formula	space group	method	harmonic average of the effective mass of holes over crystal directions [m0]
Sr<sub>2</sub>BiTaO<sub>6</sub>	No. 87	GGA-PBE	0.453